interstitial H near the SiO₂/Si(111) interface, 1.2 Å into the amorphous SiO2 from interface 2, bonded to 1 O at charge +1, bonded to 1 Si at charge -1; HISS (remark: one site in one model; shallow levels aren't counted; a stable charge may be missing); preferred charge state for a Fermi level at the Si valence-band edge: 1 e; stable charge state at the Si CBM: -1 e